Computed values

At the ωB97X-D3(BJ) level, the RuOF<sub>3</sub>I + HI → RuOF<sub>2</sub>I<sub>2</sub> + HF protolysis transition state in the gas phase (on the singlet surface) shows an imaginary-mode wavenumber (magnitude) of 755 cm^-1 and a total Hirshfeld charge of the reactant 1 fragment of -0.16 e.

According to ωB97X-D3(BJ), the GaClF<sub>2</sub> + HCl → GaCl<sub>2</sub>F + HF protolysis transition state in the gas phase (on the singlet surface) has an imaginary-mode wavenumber (magnitude) of 513 cm^-1 and a total Hirshfeld charge of the reactant 1 fragment of -0.11 e.